Formula & System & Method & Remark & Mean ICOHP of the intact back bonds to Al before the modification (surface O bonded to 1 H of the added atoms) [eV] \\
\hline
surface of amorphous Al$_2$O$_3$, initially clean, with HCl adsorbed at an areal density of 7.2 nm⁻² & 1.11 nm² cell & r2SCAN+rVV10 & a rebuilt layer, which a real surface needn't reach; from a provisional projection; one patch of a glass that a learned potential made & -5.62 \\